formula	case	method	Bi–O(ligand) bond length [angstrom]	shortest Bi–OH2 bond length [angstrom]	max. bismuth–water bond length r(Bi–Ow) [angstrom]
aqueous [Bi(NO3)(H2O)7]²⁺	square antiprismatic, singlet, ligand bound by 1 O; ligand, in any protonation state: nitrate	B3LYP-D4/C-PCM with no outer waters	2.589	2.497	2.534